Simulation summary

Task: estimate the RPBE//rev-vdW-DF2 result for the reaction TiCpCl3* → TiCpCl2* + Cl* on Al-terminated Al3Ti(110) precovered with 7.1 CH3 per nm² (1.4 nm² of surface per periodic cell) (remark: an adsorbed state may be short-lived; the layer has a lower arrangement that the search missed; the saddle has no imaginary mode on a rigid slab; the program warned about an electronic state; the search may have missed a lower arrangement of the layer; the layer is metastable; the reactant is unbound in this method, so this means little).
Answer: activation barrier from the adsorbed reactant 1.60 eV

Task: estimate the r²SCAN+rVV10 result for one Sr adatom on free-standing monolayer 1T-PtSe₂ with one Pt vacancy (remark: not checked against measurements; the atom pulls one of the sheet's from its place; a trap on the path costs more to leave; from below, a trap on the path costs more to leave; leaving the opening costs more).
Answer: barrier to pass through the sheet from where it lands (from above) 0.99 eV and barrier to pass through the sheet from where it lands (from below) 0.84 eV

Task: estimate the HSE06-D3//r²SCAN+rVV10 result for hexafluoroacetylacetone (enol) adsorbed on fluorinated bixbyite In2O3(111), with 3.4 bridging F per nm² (coverage 0.56 per nm², intact) (remark: not checked against measurements; at best metastable, as a reacted form is lower in r2SCAN+rVV10; a bond of the surface opens).
Answer: adsorption energy (negative if bound) -1.47 eV

Q: What does DFT (r2SCAN) give for C2/m β-Ga₂O₃ with 4.17% Mn-for-Ga substitution (1.6×10²¹ dopants per cm³) (dopants: neutral and periodic, site neighbors: 6 O, lattice: undoped r2SCAN, site symmetry: m, SOC: off) (remark: not checked against measurements; another form is close in energy, and other methods may prefer it)?
A: The calculated mean energy of the second-lowest majority-spin impurity band in the gap (above the valence band edge) is 1.81 eV, the calculated bottom of the second-lowest majority-spin impurity band in the gap (above the valence band edge) is 1.74 eV, the calculated top of the second-lowest majority-spin impurity band in the gap (above the valence band edge) is 1.88 eV, the filling of the second-lowest majority-spin impurity band in the gap is 100 %, the share on Mn of the second-lowest majority-spin impurity band in the gap is 60 % and the share on Mn's neighbors of the second-lowest majority-spin impurity band in the gap is 32 %.

Task: estimate the DFT (r2SCAN) result for an In atom (bonded to 6 O at 2.08 to 2.57 Å) in In-Ga-O in the amorphous phase (In:Ga at. ratio 1:5) (defect-free quenched configuration #3) (remark: such values missed their lab check, which had only other elements; a learned potential made the glass).
Answer: quadrupole coupling C_Q of ¹¹⁵In -186 MHz and field-gradient asymmetry η 0.61

Task: estimate the DFT (r2SCAN) result for interstitial Fe in wurtzite GaN (P63mc) (net spin 5 μB at charge +3 and 4 μB at charge +2) (remark: one charge would lose its carrier to a band; this method missed its lab check).
Answer: transition level above valence band (+3/+2) -0.10 eV and transition level below conduction band (+3/+2) 2.47 eV

Q: What does transition-state theory on r²SCAN+rVV10 give for one Al adatom on adsorbate-free anatase TiO₂(101) (remark: this method missed its lab check on barriers; the adatom is metastable, as it's lower once it enters or rearranges the surface; it lies within the top layers, so is no ordinary adatom; the program warned about an electronic state)?
A: The rate per path of hopping in the second easiest direction (25 °C) is 2.4e-26 s⁻¹, the rate per path of hopping in the second easiest direction (100 °C) is 2e-18 s⁻¹, the rate per path of hopping in the second easiest direction (250 °C) is 2.2e-09 s⁻¹ and the rate per path of hopping in the second easiest direction (400 °C) is 0.00023 s⁻¹.

Q: What does RPBE//rev-vdW-DF2 give for the reaction HI* → H* + I* on Co/Si-terminated CoSi(100) precovered with 6.0 I per nm² (1.17 nm² of surface per periodic cell) (remark: not checked against measurements)?
A: The reaction energy (each species adsorbed separately) is 0.43 eV.

Task: estimate the ωB97M-V/SMD//B3LYP-D4 result for the aqueous cleavage of the W-O bond of WO2(OH)-OWO2OH (a cluster model of WO3) by water (3 further explicit waters, in pure water, hydrolysis) (remark: this method missed its lab check; the metal has fewer neighbors than in many solids, so may react far more easily than its film; the metal may hold too few waters; ωB97M-V's barriers on metals are below measured ones; forms with a further bridge, which can be much lower, were left out).
Answer: gas-phase electronic part of the Gibbs energy barrier at 25 °C -74.4 kJ/mol, continuum solvation part of the Gibbs energy barrier at 25 °C 109.7 kJ/mol, zero-point part of the Gibbs energy barrier at 25 °C -3.2 kJ/mol and entropic (-TΔS) part of the Gibbs energy barrier at 25 °C 7.2 kJ/mol

Task: estimate the rev-vdW-DF2 result for a 3-atom Pd cluster on bare InP(110) (lowest form found, including any reaction with the surface) (remark: the same calculation in r2SCAN+rVV10 missed its lab check; an atom lies within the surface; includes the cost of raising sunken adatoms to the surface; it reacts with the surface, and a lower structure may well be missing).
Answer: binding energy per atom against isolated adatoms (positive if bound) 0.45 eV

Task: estimate the PBEsol on r²SCAN geometries result for Re impurity in molybdenum monophosphide (No. 187) (chemical-potential range limited by precipitation of the pure elements or by vacancies forming spontaneously, without other compounds as competing phases) (remark: the same calculation in r2SCAN missed its lab check).
Answer: equilibrium activation energy of diffusion by Mo vacancies, from its most stable site (Mo-rich) 6.40 eV and equilibrium activation energy of diffusion by Mo vacancies, from its most stable site (P-rich) 4.88 eV

Q: What does hybrid DFT (HSE06) give for an O vacancy with added 2 H near the interface of SiO2 on Si0.75Ge0.25(001) strained to Si (in the Si₀.₇₅Ge₀.₂₅, 0.3 Å away from interface 1) (remark: one site in one model; not checked against measurements)?
A: The binding energy (positive if bound) relative to 2 separate atoms of interstitial H 8.3 Å into the Si0.75Ge0.25 (Fermi level at the VBM of Si0.75Ge0.25) is 2.63 eV, the binding energy (positive if bound) relative to 2 separate atoms of interstitial H 8.3 Å into the Si0.75Ge0.25 (Fermi level at mid-gap of Si0.75Ge0.25) is 3.54 eV and the binding energy (positive if bound) relative to 2 separate atoms of interstitial H 8.3 Å into the Si0.75Ge0.25 (Fermi level at the CBM of Si0.75Ge0.25) is 2.62 eV.